First-principles data

* wurtzite GaN [P63mc], F on N's site: r2SCAN meta-GGA r_min(F–Ga), charge state q = +2 2.18 Å, Δr(F) from the lattice site, q = +2 0.02 Å, r_min(F–Ga), charge state q = 0 1.94 Å, Δr(F) from the lattice site, q = 0 1.13 Å
* β-gallium oxide, F_{O}, 4i site, CN = 3 (Ga), mean d = 1.91 Å: DD-RSH-CAM r_min(F–Ga), charge state q = +1 1.93 Å, Δr(F) from the lattice site, q = +1 0.12 Å